We ran GGA-PBEsol on SnSi3 (space group Fmm2) (+1.5% biaxial strain in the (010) plane) and found that its theoretical band gap Eg is 0.0 eV. When Cs2Tl2I3Cl3 (space group No. 160) is calculated with HSE06@PBE, the theoretical band gap Eg is 1.1 eV. When LuAgSb4O12 (space group No. 2) is calculated with vdW-DF-C09, the theoretical band gap Eg is 0.0 eV. When In2O3 (space group Pbcn) (+6.75% shear strain between [010] and [100]) is calculated with revTPSS, the theoretical band gap Eg is 0.7 eV. In the lab, unstrained In2O3 (cubic, Ia-3) shows a band gap of 2.8 eV.